According to r2SCAN on a learned potential's paths, oxygen vacancy (Vac_{O}) diffusion in 9R-RuBaO3 (path: the easiest that leads in all three directions) has a migration barrier E_m for 3D percolation of 1.58 eV.

According to r2SCAN on a learned potential's paths, Mg migration by the vacancy mechanism in rutile MgF2 (P42/mnm) (charge: 2, path: the easiest that leads in all three directions) has a migration barrier E_m for 3D percolation of 1.25 eV.

According to r2SCAN on a learned potential's paths, oxygen vacancy (Vac_{O}) diffusion in NbGaO4 (C2/m) (ion charge: -2, path: the easiest that leads in all three directions) has a migration barrier E_m for 3D percolation of 1.88 eV.

According to r2SCAN+rVV10 on a learned potential's paths, copper vacancy (Vac_{Cu}) diffusion in stannite CdCu2SiTe4 (I-42m) (ion charge: 1, path: the easiest that leads in all three directions) has a migration barrier E_m for 3D percolation of 1.00 eV.

At the r2SCAN on a learned potential's paths level, Y migration by the vacancy mechanism in Y4C5 (Pbam) (path: the easiest that leads in all three directions) shows a migration barrier E_m for 3D percolation of 2.47 eV.

At the r2SCAN on a learned potential's paths level, zinc hopping between interstitial positions in orthorhombic ZnGeN2 (Pna21) (ion charge: 2, path: the easiest that leads in all three directions) shows a migration barrier E_m for 3D percolation of 0.28 eV.

At the r2SCAN on a learned potential's paths level, zinc vacancy (Vac_{Zn}) diffusion in Zn2Ta (P63/mmc) (path: the easiest that leads in all three directions) shows a migration barrier E_m for 3D percolation of 0.75 eV.

According to r2SCAN+U on a learned potential's paths, sodium hopping between interstitial positions in Mn2Na14O9 (P-3) (ion charge: 1, path: the easiest that leads in all three directions) has a migration barrier E_m for 3D percolation of 0.80 eV.

According to r2SCAN on a learned potential's paths, La migration by the vacancy mechanism in orthorhombic LaInO3 (Pnma) (charge: 3, path: the easiest that leads in all three directions) has a migration barrier E_m for 3D percolation of 3.11 eV.

At the r2SCAN on a learned potential's paths level, fluorine hopping between interstitial positions in strontium fluorapatite (Sr5P3O12F) (ion charge: -1, path: the easiest that leads in all three directions) shows a migration barrier E_m for 3D percolation of 1.88 eV.

At the r2SCAN+rVV10 on a learned potential's paths level, magnesium hopping between interstitial positions in CdMgTe2 (R3m) (ion charge: 2, path: the easiest that leads in all three directions) shows a migration barrier E_m for 3D percolation of 0.86 eV.

At the r2SCAN on a learned potential's paths level, oxygen vacancy (Vac_{O}) diffusion in pyrochlore Ti2Y2O7 (ion charge: -2, path: the easiest that leads in all three directions) shows a migration barrier E_m for 3D percolation of 0.31 eV.

According to r2SCAN on a learned potential's paths, silicon hopping between interstitial positions in RhY2Si3 (P63/mmc) (path: the easiest that leads in all three directions) has a migration barrier E_m for 3D percolation of 1.52 eV.

According to r2SCAN+rVV10 on a learned potential's paths, silver vacancy (Vac_{Ag}) diffusion in MgAg2SiTe4 (I-42m) (ion charge: 1, path: the easiest that leads in all three directions) has a migration barrier E_m for 3D percolation of 0.70 eV.

According to r2SCAN on a learned potential's paths, oxygen vacancy (Vac_{O}) diffusion in Ti7Sr2O16 (R-3) (ion charge: -2, path: the easiest that leads in all three directions) has a migration barrier E_m for 3D percolation of 2.93 eV.

At the r2SCAN on a learned potential's paths level, calcium hopping between interstitial positions in bcc Ca (path: the easiest that leads in all three directions) shows a migration barrier E_m for 3D percolation of 0.17 eV.

According to r2SCAN on a learned potential's paths, calcium vacancy (Vac_{Ca}) diffusion in SnCa2O4 (Pbam) (ion charge: 2, path: the easiest that leads in all three directions) has a migration barrier E_m for 3D percolation of 2.03 eV.

According to r2SCAN on a learned potential's paths, magnesium vacancy (Vac_{Mg}) diffusion in Mg3BN3 (P63/mmc) (ion charge: 2, path: the easiest that leads in all three directions) has a migration barrier E_m for 3D percolation of 3.06 eV.

According to r2SCAN on a learned potential's paths, nitrogen vacancy (Vac_{N}) diffusion in ε-TaN (P-62m) (path: the easiest that leads in all three directions) has a migration barrier E_m for 3D percolation of 4.02 eV.

At the r2SCAN on a learned potential's paths level, gadolinium vacancy (Vac_{Gd}) diffusion in M-type TaGdO4 (C2/c) (ion charge: 3, path: the easiest that leads in all three directions) shows a migration barrier E_m for 3D percolation of 3.45 eV.

At the r2SCAN on a learned potential's paths level, fluorine vacancy (Vac_{F}) diffusion in β-YF3 (ion charge: -1, path: the easiest that leads in all three directions) shows a migration barrier E_m for 3D percolation of 0.24 eV.

According to r2SCAN on a learned potential's paths, boron hopping between interstitial positions in beta-FeB (path: the easiest that leads in all three directions) has a migration barrier E_m for 3D percolation of 1.52 eV.

According to r2SCAN on a learned potential's paths, copper hopping between interstitial positions in stannite HgCu2GeS4 (ion charge: 1, path: the easiest that leads in all three directions) has a migration barrier E_m for 3D percolation of 0.47 eV.

According to r2SCAN on a learned potential's paths, lanthanum vacancy (Vac_{La}) diffusion in Nb2La5O12 (C2/m) (ion charge: 3, path: the easiest that leads in all three directions) has a migration barrier E_m for 3D percolation of 3.00 eV.